DFT results

PBEsol+D3 gives GeSi3O8 in C2 a theoretical smallest direct gap of 4.865 eV.

r2SCAN gives Ge5C3 in P-43m (+2% uniaxial strain along [001]) a theoretical band gap of 0.00 eV.

PBEsol predicts that a sheet of PtS2 (remark: without LO-TO splitting) has a highest zone-center phonon frequency of 335 cm⁻¹.

PBE predicts that Li8WO6 in R-3 (-1.5% biaxial strain in the (0001) plane) has a theoretical band gap of 0.00 eV.

PBE predicts that Pb2ScTaS6 in C2/m (+0.5% uniaxial strain along [100]) has a hole mass (harmonic mean over directions) of 0.489 m_e, an energy relative to the unstrained cell of 0.127 meV/atom and a uniaxial stress, positive in tension of 0.386 GPa.

GW (G₀W₀@PBE) predicts that GeSi11 in Pmm2 (+3% uniaxial strain along [010]) has a theoretical band gap of 0.67 eV.

PBEsol predicts that BaPbBr6 in R-3m has a volume of 34.2 Å³ per atom.

r2SCAN predicts that WO2Cl in P4/mmm has a density of states within about 0.2 eV of the Fermi level of 0.326 states/eV per atom and a mean Fermi velocity of 6.419 10⁵ m/s.

vdW-DF-cx predicts that PtCu2 in P-3m1 (remark: doubtful) has a mean Fermi velocity of 8.578 10⁵ m/s.

RPBE gives ZnCo2S4 in Fd-3m a volume of 16.4 Å³ per atom.

LDA gives AgCuO4 in Imma (-1% uniaxial strain along [010]) a net magnetic moment of 0.00 μB per atom.

PBE gives NbCrCSi in Pmm2 a volume of 12.4 Å³ per atom.

SevenNet-l3i5 (machine-learned potential) gives TlInS2 in I4/mcm (on the lattice of TlInSe2) a lowest optical phonon at the zone centre (negative if imaginary) of -28.80 cm⁻¹.

GFN1-xTB (tight binding) predicts that NbSi5C6 in P3m1 (-1.6% biaxial strain in the (0001) plane) has a density of states within about 0.4 eV of the Fermi level of 0.299 states/eV per atom, an energy relative to the unstrained cell of 8.161 meV/atom and a mean in-plane stress, positive in tension of -7.185 GPa.

PBEsol gives MgSnO2 in Pmc21 (on the lattice of MgZnO2) a theoretical band gap of 0.00 eV.

MACE-MPA-0 (machine-learned potential) predicts that ScCu2GaO4 in P-3m1 has an elastic constant C44 of 25.57 GPa, a Poisson's ratio (Hill average) of 0.344, a longitudinal speed of sound in a polycrystal of 6.120 km/s, a transverse speed of sound in a polycrystal of 2.984 km/s and an elastic Debye temperature of 431.0 K.